| crystal | case | functional | remark | transition level above valence band of 4H-SiC (+1/-1) [eV] |
|---|---|---|---|---|
| interstitial H near the interface of nitrided SiO2 on 4H-SiC(11-20) | 5.3 Å into the 4H-SiC from interface 2, bonded to 1 C + 1 Si at charge +1, bonded to 4 Si at charge -1 | TASK | one site in one model; its depth differs with its charge; the same calculation in HSE06 missed its lab check | 1.49 |